Computed values

the gas-phase dissociative ionization e⁻ + SbMe2(NHtBu) → SbMe(NHtBu) + CH3⁺ + 2 e⁻ was studied in B2GP-PLYP-D3(BJ)//ωB97X-D3(BJ) (remark: not checked against measurements), where its thermochemical threshold energy at 0 K equals 12.14 eV.